AgAu2Ga2Sc (space group P-3m1) | SOGGA | density of electronic states g(E) within roughly 0.2 eV on either side of the Fermi level: 0.484 states/eV per atom